Computed values

Q: What does LDA give for Cd3Br2Cl4 (P-1)?
A: The directionally averaged hole effective mass (harmonic mean) is 0.946 m0, the frequency of the highest optical mode at Γ in the computed cell is 236.2 cm-1 and the energy relative to the composition-weighted average of CdCl2 and CdBr2 in their R-3m forms is 3.563 meV/atom.

Q: What does PET-OMAD-S (machine-learned potential) give for Ga substituting for Al (site 2 of 2) in In4Al2N5P (Cm) (1 in 4)?
A: The ΔE_sub is 1.3 eV.

Q: What does PBEsol give for Hf2ZrCN2 (I4mm, tetragonal)?
A: The atomic volume is 12 Å3/atom.

Task: estimate the revPBE result for the (100) surface of Pb5Se3Te2 (C2/m) (19.4 Å film).
Answer: theoretical band gap 0.6 eV

Task: estimate the LDA result for In substituting for Al (14-fold site) in NiCu3Al4 (P4/mmm) (25% In).
Answer: density of states within about 0.4 eV of the Fermi energy 0.240 states/eV per atom

Q: What does PBEsol+D3(BJ) give for the (100) facet of InAl2Sb3 (Imm2, orthorhombic) (6.7 Å film)?
A: The ionization energy is 4.8 eV.

Q: What does PBEsol give for GeSiC2 (P3m1, trigonal)?
A: The atomic volume is 11 Å3/atom.

Q: What does PET-MAD-S 1.6 (machine-learned potential) give for the (110) facet of TaVRu2 (P4/mmm, tetragonal) (4.1 Å film)?
A: The specific surface energy is 2.8 J/m2.